* atomic C coadsorbed with 19.7 preadsorbed O atoms per nm² on Rh(211), simulation cell of 1.07 nm² in the surface plane: optB88-vdW//rev-vdW-DF2 (remark: the same calculation in rev-vdW-DF2 missed its lab check on clean surfaces; the surface itself rearranges; the layer rearranges into a higher form than its reference, and a lower one may exist; an adsorbed state may be short-lived; may include a further rebuilding of the surface) reaction energy of formation from gaseous CH4 and gaseous H2 2.63 eV, adsorption energy difference from the bare surface (positive if weaker) 1.56 eV
* MoF2 on N/Mo(110) at an N precoverage of 8.0 atoms/nm², simulation cell of 1.12 nm² in the surface plane: r2SCAN+rVV10//rev-vdW-DF2 (remark: the same calculation in rev-vdW-DF2 missed its lab check on clean surfaces; the surface itself rearranges) formation energy, ΔE_form, using solid Mo, HF gas and H2 gas as references -1.95 eV, adsorption energy difference from the bare surface (positive if weaker) 0.18 eV
* Ru(0001) with adsorbed cyclo-C(CHC)CCCHCH: RPBE//rev-vdW-DF2 (remark: the same calculation in rev-vdW-DF2 missed its lab check) reaction energy of formation from gaseous CH4 and gaseous H2 9.87 eV
* AlBrCl3 adsorbed on Al-terminated Al3Ta(110): rev-vdW-DF2 (remark: this method missed its lab check) formation energy taking Al(s), HBr(g), HCl(g) and H2(g) as the reference states -6.80 eV
* SiHI on Ni-terminated δ-Ni2Si(100), indexed with b < a < c: RPBE//rev-vdW-DF2 (remark: the same calculation in rev-vdW-DF2 missed its lab check) formation energy referenced to gas-phase SiH4, HI and H2 -1.70 eV
* SiCHCH2 adsorbed on Al-terminated theta-CuAl2(001): rev-vdW-DF2 (remark: this method missed its lab check) formation energy referenced to gas-phase CH4, SiH4 and H2 1.72 eV
* TiCl2 adsorbed on Si-terminated C54-TiSi2(111) precovered with 13.2 Si per nm², 1.36 nm² cell: r2SCAN+rVV10//rev-vdW-DF2 (remark: the same calculation in rev-vdW-DF2 missed its lab check on clean surfaces; the search may have missed a lower arrangement of the layer) formation energy, ΔE_form, using solid Ti, HCl gas and H2 gas as references -4.15 eV
* N on O's site in amorphous InGaZnO4 (cooled at 270 K/ps), at an O site originally bonded to Ga at 1.88 Å, In at 2.08 Å, Zn at 2.28 Å, In at 2.36 Å, Fermi level at the conduction band minimum, against ½N2 and ½O2: DD-PBE0 (remark: a learned potential made the glass; not checked against measurements, and a related check on crystals missed; a single hole may be bound too weakly; one site in one model) formation energy of the defect in the 0 charge state 4.70 eV
* interstitial O2 in a-InGaZnO with In:Ga:Zn = 1:1:4, EF = E_CBM, with respect to O2(g), site bordering a void, geometry at charge 0: spin-triplet O2, both O atoms without metal bonds: hybrid DFT (HSE06) (remark: a learned potential made the glass; not checked against measurements, and a related check on crystals missed; without dispersion; one site in one model) formation energy of the defect in the 0 charge state 0.51 eV, formation energy of the defect in the -1 charge state -0.28 eV, formation energy of the defect in the -2 charge state -0.56 eV
* NbCp adsorbed on Si-terminated NbSi2(10-12): RPBE//rev-vdW-DF2 (remark: the same calculation in rev-vdW-DF2 missed its lab check) formation energy, ΔE_form, using solid Nb, CH4 gas and H2 gas as references 4.38 eV
* adsorbed C atom on Co(0001): RPBE//rev-vdW-DF2 (remark: the same calculation in rev-vdW-DF2 missed its lab check) reaction energy of formation from gaseous CH4 and gaseous H2 2.35 eV
* Sc(acac)2 adsorbed on Sc/Si-terminated ScSi(010) (axes c < a < b), acac: acetylacetonate: RPBE//rev-vdW-DF2 (remark: the same calculation in rev-vdW-DF2 missed its lab check; the program warned about an electronic state) formation energy taking Sc(s), CH4(g), H2O(g) and H2(g) as the reference states 5.83 eV